Calculated properties

Q: What does PET-MAD-S 1.6 (machine-learned potential) give for a neutral native silver interstitial in hexagonal PtAg15 [P-6m2] (Ag-rich case, periodic cell with 32 atoms)?
A: The formation energy is 3.46 eV.

Task: estimate the r2SCAN result for a substitutional rhodium impurity at the silicon site in tetragonal Ba3SiO5 (tribarium silicate) [I4/mcm] (1/4 substitution).
Answer: lattice constant a 7.261 Å, lattice constant c 11.62 Å, mean distance from the doped site to its 4 nearest neighbours 1.884 Å and change in volume per atom 1.982 %

Task: estimate the HSE06 result for a (10-10) film of Rb2O (rubidium oxide) (≈14 Å thick, Rb → Cs substitution at the outermost Rb sites).
Answer: computed band gap 1.10 eV

Q: What does PBEsol give for a neutral missing platinum atom (site 3 of 4) in tetragonal HfPt9Sn2 [P4/mmm] (24-atom simulation cell, with respect to the elemental phases)?
A: The formation energy is 1.10 eV.

Q: What does r2SCAN+D3(BJ)-ATM give for a substitutional selenium impurity at the phosphorus site in tetragonal BaPt2P [I41/amd] (1/8 substitution)?
A: The density of states within about 0.4 eV of the Fermi level is 0.273 states/eV per atom.

Q: What does PBEsol+DMFT give for a substitutional lead impurity at the indium site in cubic Mn2CoIn [F-43m] (1/8 substitution)?
A: The largest lasting moment of a d shell in the paramagnet is 3.292 μB and the largest instantaneous moment of a d shell is 3.507 μB.

Task: estimate the r2SCAN+SOC result for a (110)-oriented surface of tetragonal CaZrIr2 [P4/mmm] (film thickness 9.1 Å).
Answer: surface energy 1.69 J/m2

Task: estimate the r2SCAN result for a neutral missing cadmium atom (site 2 of 2) in orthorhombic ordered Cd0.5Zn0.5S [Pmm2] (24-atom simulation cell, with respect to the elemental phases).
Answer: formation energy 4.30 eV

Q: What does HISS give for a (11-20)-oriented surface of trigonal Ga2BP3 [P3m1] (film thickness 7.3 Å)?
A: The electron affinity is 4.17 eV.

Q: What does HSE06 give for a neutral missing tin atom (site 2 of 5) in monoclinic ordered Sn0.5Ge0.4Si0.1 [Cm] (cell size N_atoms = 30)?
A: The density of states within about 0.4 eV of the Fermi level is 0.176 states/eV per atom.

Task: estimate the r2SCAN result for a (001)-oriented surface of orthorhombic Mg2LaY2 [Cmcm] (film thickness 5.5 Å).
Answer: mean distance to the nearest neighbour 3.276 Å, distance between the film's outermost nuclei 3.442 Å and shortest distance between two atoms 3.219 Å

Task: estimate the PBEsol result for a (010)-oriented surface of monoclinic IrSnTe4 [C2/m] (film thickness 4.1 Å).
Answer: work function 4.44 eV

Task: estimate the r2SCAN result for orthorhombic BaAl2S2Se2 [Cccm].
Answer: elastic Debye temperature 256.9 K

Task: estimate the HISS result for a neutral native selenium interstitial in trigonal HfPt4Se10 [P-3m1] (cell size N_atoms = 45).
Answer: density of states within about 0.4 eV of the Fermi level 0.079 states/eV per atom

Q: What does PET-OMat-S (machine-learned potential) give for hexagonal Hf4InC2Sb [P-6m2]?
A: The formation energy is -0.75 eV/atom.

Task: estimate the rVV10 result for a sheet of monoclinic VPtSe4 [C2/m] (2 layers thick).
Answer: electron affinity 5.11 eV

Q: What does PET-OMat-S (machine-learned potential) give for Hf6TiMoC6N2 [Imm2]?
A: The elastic Debye temperature is 555.0 K.

Q: What does HISS give for a (110)-oriented surface of cubic MgScZnIn [F-43m] (film thickness 16.8 Å)?
A: The computed band gap is 0.00 eV.

Q: What does HSE06 give for Ge substituting for Ga in LaY2Ga6 [P-31m] (1 in 18)?
A: The density of states within about 0.4 eV of the Fermi level is 0.325 states/eV per atom.

Task: estimate the HSE06 result for a (10-10)-oriented surface of trigonal Pd4Cu3Ga2 [P-3m1] (film thickness 14.5 Å) (remark: doubtful: it includes the strain energy of another functional's geometry).
Answer: surface energy 1.55 J/m2

Q: What does HSE06 give for a substitutional polonium impurity at the sulfur site in orthorhombic Mg2OS [Pmmn] (1/8 substitution)?
A: The substitution energy is 2.85 eV.

Q: What does HSE06 give for tetragonal MnSn4Se5 [I4]?
A: The magnetic moment is 0.50 μB/atom.

Task: estimate the HSE06 result for tetragonal ordered CoGa0.2Al0.8 [P4/mmm].
Answer: density of states within about 0.2 eV of the Fermi level 0.231 states/eV per atom

Q: What does r2SCAN give for a (10-10)-oriented surface of hexagonal Mg2FeGa3 [P63/mmc] (film thickness 13.5 Å) (remark: doubtful)?
A: The surface energy is 0.72 J/m2.

Q: What does MACE-MPA-0 (machine-learned potential) give for monoclinic ordered Co3Si1.5Ge0.5 [Cm]?
A: The volume is 11.9 Å³/atom.

Q: What does PBEsol give for a (010)-oriented surface of monoclinic CuGeO3 (copper germanate) [P21/c] (film thickness 10.1 Å) (remark: doubtful: two programs disagree under PBEsol)?
A: The surface energy is 1.13 J/m2.

Q: What does r2SCAN give for a substitutional sodium impurity at the calcium site in tetragonal CaCuPtGe2 [I-4m2] (1/5 substitution)?
A: The lattice constant a is 4.210 Å, the lattice constant c is 10.21 Å, the mean distance from the doped site to its 16 nearest neighbours is 3.272 Å and the change in volume per atom is -0.204 %.

In the lab, bulk MnF2 (rutile, P42/mnm) shows a band gap of 9.0 eV.
Task: estimate the PBEsol+DMFT result for the (010) surface of cotunnite-type MnF2 [Pnma] (10.5 Å film) (remark: not the ground state; doubtful: the cells may differ in a second way, such as a distortion that only some of them made, so their differences needn't come from the stated change).
Answer: computed band gap 6.16 eV

Task: estimate the PBEsol result for a (11-20)-oriented surface of hR6-calcium disilicide (film thickness 7.7 Å).
Answer: surface energy 1.00 J/m2

Task: estimate the HSE06 result for a (100)-oriented surface of tetragonal RhPd2Cu5 [I4/mmm] (film thickness 9.5 Å).
Answer: computed band gap 0.00 eV

Task: estimate the OFR2 result for orthorhombic CoIrAl2O8 [Immm] (remark: doubtful).
Answer: volume 9.3 Å³/atom

Q: What does r2SCAN give for hexagonal K6AsBi [P-6m2]?
A: The formation energy is -0.48 eV/atom.